Calculated properties

We ran r²SCAN+rVV10 on a surface Si atom (bonded to 4 Ni and Si, and to Cl of the adsorbate; 0.1 Å above the adsorbate-free surface's top heavy atom) beside reacted SiMe3Cl (split into C3H9Si (on Si) and Cl (on Si)) on clean (010) face of orthorhombic NiSi (Pnma, shortest axis b) (adsorbed at an areal density of 0.89/nm²) (remark: the thin slab distorts; the surface is metastable, as it has a lower form; other products may be lower) and found that its minimum Si–Ni bond length is 2.26 Å, its Si-Ni bond length (max) is 2.43 Å, its length of the Si–Si bond is 2.48 Å and its distance from surface Si to the bonded Cl atom of the adsorbate is 2.11 Å.